Computed values

Q: What does DFT (r2SCAN) give for monoclinic NaLiN2O6 (C2/c)?
A: The energy offset between the first and second valence bands is 0.00 eV.

Task: estimate the DFT (r2SCAN) result for tetragonal PdSi3P4 (I-42m).
Answer: energy offset between the first and second valence bands 0.00 eV

Q: What does r2SCAN+rVV10 give for KLiSnAs2 (C2/m)?
A: The energy offset between the first and second valence bands is 0.26 eV.

Task: estimate the r2SCAN+U result for monoclinic WLiO3 (C2/m).
Answer: energy offset between the first and second valence bands 1.91 eV

Q: What does DFT (r2SCAN) give for Ac(OH)2Cl (Pnma)?
A: The energy offset between the first and second valence bands is 0.02 eV.

Q: What does DFT (r2SCAN) give for Nd2SiO5 (P21/c)?
A: The energy offset between the first and second valence bands is 0.00 eV.

Q: What does DFT (r2SCAN) give for hexagonal ReCaBaN3 (P63/mmc)?
A: The energy offset between the first and second valence bands is 0.00 eV.

Q: What does DFT (r2SCAN) give for KLa2NbO6 (C2/m)?
A: The energy offset between the first and second valence bands is 0.01 eV.

Task: estimate the r2SCAN+rVV10 result for hexagonal NH4In(C2O4)2·2H2O (P6222).
Answer: energy offset between the first and second valence bands 0.00 eV

Q: What does DFT (r2SCAN) give for TlZnP3O9 (Pbcm)?
A: The energy offset between the first and second valence bands is 0.00 eV.

Q: What does DFT (r2SCAN) give for monoclinic TmDy2K3O6 (C2/m)?
A: The energy offset between the first and second valence bands is 0.00 eV.

Q: What does r2SCAN+rVV10 give for triclinic Tl3SbS4 (P-1)?
A: The energy offset between the first and second valence bands is 0.12 eV.

Q: What does DFT (r2SCAN) give for trigonal SnPt3Tl2S6 (P-3m1)?
A: The energy offset between the first and second valence bands is 0.00 eV.

Q: What does r2SCAN+rVV10 give for monoclinic NdPr2Na3Se6 (C2/m)?
A: The energy offset between the first and second valence bands is 0.00 eV.

Q: What does DFT (r2SCAN) give for cubic Al6Cd4O12Se (I-43m)?
A: The energy offset between the first and second valence bands is 0.00 eV.

Task: estimate the DFT (r2SCAN) result for Sr4CaAu2O8 (I4/mmm).
Answer: energy offset between the first and second valence bands 0.17 eV